- NaGaCr2O8 (space group C2/m), (11-2) surface, ending in O over O, from the bulk band edges: DFT-r2SCAN electron affinity (EA) 5.72 eV
- SrAl4O7 (space group Pmn21), (100) surface, ending in half a plane of SrO over Al, from the bulk band edges: DFT-HSE06 electron affinity (EA) 1.57 eV
- bodieite (Bi2O10STe2), (100) facet, O termination above O and Bi, from the bulk band edges: DFT-r2SCAN electron affinity (EA) 3.09 eV
- ordered Ge0.3125Si0.6875 (space group P1, triclinic), (001) facet, a half layer of Ge termination above Si, Ge and Si, from the bulk band edges: DFT-r2SCAN electron affinity (EA) 4.21 eV